Computed values

BiInO3 (R3c)
functional: r2SCAN
vibrational contribution to the free energy at 50 K: 51 meV atom⁻¹
vibrational contribution to the free energy at 100 K: 49 meV atom⁻¹
vibrational contribution to the free energy at 200 K: 35 meV atom⁻¹
vibrational contribution to the free energy at 298 K: 13 meV atom⁻¹
vibrational contribution to the free energy at 600 K: -93 meV atom⁻¹
vibrational contribution to the free energy at 1000 K: -292 meV atom⁻¹

HfSiO4 (I41/amd)
functional: r2SCAN
vibrational contribution to the free energy at 50 K: 88 meV atom⁻¹
vibrational contribution to the free energy at 100 K: 87 meV atom⁻¹
vibrational contribution to the free energy at 200 K: 81 meV atom⁻¹
vibrational contribution to the free energy at 298 K: 68 meV atom⁻¹
vibrational contribution to the free energy at 600 K: -2 meV atom⁻¹
vibrational contribution to the free energy at 1000 K: -147 meV atom⁻¹

BeI2 (I41/acd)
functional: r2SCAN+rVV10
vibrational contribution to the free energy at 50 K: 35 meV atom⁻¹
vibrational contribution to the free energy at 100 K: 28 meV atom⁻¹
vibrational contribution to the free energy at 200 K: 3 meV atom⁻¹
vibrational contribution to the free energy at 298 K: -32 meV atom⁻¹
vibrational contribution to the free energy at 600 K: -181 meV atom⁻¹
vibrational contribution to the free energy at 1000 K: -436 meV atom⁻¹

YMoN3 (Pmc21)
functional: r2SCAN
vibrational contribution to the free energy at 50 K: 72 meV atom⁻¹
vibrational contribution to the free energy at 100 K: 70 meV atom⁻¹
vibrational contribution to the free energy at 200 K: 61 meV atom⁻¹
vibrational contribution to the free energy at 298 K: 45 meV atom⁻¹
vibrational contribution to the free energy at 600 K: -39 meV atom⁻¹
vibrational contribution to the free energy at 1000 K: -205 meV atom⁻¹